1. Mo substituting for Ni at the Σ5 (310)[001] symmetric tilt grain boundary in CsCl-type NiAl, 1.29 solute atoms per nm²: r2SCAN (remark: not checked against measurements) segregation energy from the same sort of site in bulk NiAl (negative if bound) (most stable site) -1.14 eV